Simulation summary

Zn2SrN2 (space group P-3m1)
functional: r²SCAN
distance to the next valence band: 0.00 eV

MgBiCsBr6 (space group P312)
functional: r2SCAN+rVV10
distance to the next valence band: 0.35 eV

K2HgSnI4 (space group C2/m)
functional: r2SCAN+rVV10
distance to the next valence band: 0.41 eV

Mg2AgCs2F7 (space group I4/mmm)
functional: r²SCAN
distance to the next valence band: 0.00 eV

aluminum orthoborate (AlBO3) (space group Pnma)
functional: r²SCAN
distance to the next valence band: 0.03 eV

Ag2KCs3As2 (space group Pm)
functional: r2SCAN+rVV10
distance to the next valence band: 0.35 eV

AuNa2K3P2 (space group P6_3/mmc)
functional: r2SCAN+rVV10
distance to the next valence band: 0.00 eV

Au4Rb3Cs (space group R-3m)
functional: r²SCAN
distance to the next valence band: 1.67 eV

SnTlBr3 (space group R3c)
functional: r2SCAN+rVV10
distance to the next valence band: 0.13 eV

BiSr2LiS4 (space group Imma)
functional: r²SCAN
distance to the next valence band: 0.03 eV

alpha-bismuth monoiodide (space group C2/m)
functional: r2SCAN+rVV10
distance to the next valence band: 0.08 eV

Rb2Al2O7H6 (space group Aea2)
functional: r²SCAN
distance to the next valence band: 0.00 eV

BiPbO2F (space group P3m1)
functional: r2SCAN+rVV10
distance to the next valence band: 1.46 eV

Rb2PbHf3O8 (space group R3m)
functional: r²SCAN
distance to the next valence band: 0.16 eV

CsFSI (CsNS2O4F2) (space group P2_1/c)
functional: r²SCAN
distance to the next valence band: 0.00 eV

spinel Rh2MgO4
functional: r²SCAN
distance to the next valence band: 0.00 eV

InScTeO6 (space group P312)
functional: r²SCAN
distance to the next valence band: 0.00 eV

Ca2O2F2 (space group C2/m)
functional: r²SCAN
distance to the next valence band: 0.50 eV

elpasolite-type N2H8NaGaF6
functional: r²SCAN
distance to the next valence band: 0.00 eV

KErSnBr6 (space group P312)
functional: r2SCAN+rVV10
distance to the next valence band: 1.03 eV

FeZr6Cl14 (space group Cmce)
functional: r2SCAN+rVV10
distance to the next valence band: 0.00 eV

KAuI4O12 (space group C2)
functional: r²SCAN
distance to the next valence band: 0.05 eV

Y6O5F8 (space group P2_1/c)
functional: r²SCAN
distance to the next valence band: 0.00 eV

Ra2HIO6 (space group Cm)
functional: r²SCAN
distance to the next valence band: 0.14 eV